DFT results

Ca2InSbO6 (R3) / revTPSS / average electron effective mass: 0.38 m_e
Fe4CoAl5 (P4/mmm) / SevenNet-l3i5 (machine-learned potential) / mean atomic volume: 12 Å³ per atom
CsSmO2 (R-3m) / DFT-PBEsol / magnetic moment per atom: 1.2 μ_B/atom
Ga4BPAs4 (Imm2) / SCAN+rVV10 / calculated band gap: 0.5 eV